{"formula": "Bi23Ge2SbO40", "sg": "P1", "xc": "r2SCANh", "net magnetization [Bohr magnetons per atom]": 0.00}
{"formula": "Pb8Sn7TaTe16", "sg": "Cm", "xc": "r2SCAN+rVV10", "K0 [GPa]": 37}